Computed values

spinel MgV2O4, +2% (001) biaxial strain; r²SCAN-L (remark: not the ground state); net moment 0.57 μB/atom
Mo3 Ta2 Ti1 [Cmm2, #35]; SevenNet-l3i5 (machine-learned potential); lowest optical phonon at the zone centre (negative if imaginary) 39.60 cm⁻¹
Li1 S8 [P-1, #2], at 1.5 gigapascals; HSE06+D3(BJ); lowest optical phonon at the zone centre (negative if imaginary) 36.10 cm⁻¹
F8 Si1 Sr2 [C2/m, #12]; r²SCANh; calculated smallest direct gap 8.660 eV